Simulation summary

orthorhombic HfCuRbTe$_{3}$ (Cmcm), no spin by PBE → crystal density 6.22 g/cc, cohesive energy 3.75 eV per atom, DOS(E$_{F}$) 0.07 per eV per atom
Mn2MoAl (Fm-3m) by r²SCAN → crystal density 6.68 g/cc, cohesive energy 4.06 eV per atom, DOS(E$_{F}$) 0.41 per eV per atom
tetragonal V$_{2}$OSe$_{2}$ (I4/mmm) by r²SCAN+rVV10 → crystal density 5.06 g/cc, E$_{compound}$ − E$_{competing}$ phases 80 meV atom⁻¹, cohesive energy 5.12 eV per atom
orthorhombic Tl$_{2}$PdSr (Cmcm) by r²SCAN → crystal density 9.69 g/cc, E$_{compound}$ − E$_{competing}$ phases -32 meV atom⁻¹, cohesive energy 3.01 eV per atom, DOS(E$_{F}$) 0.52 per eV per atom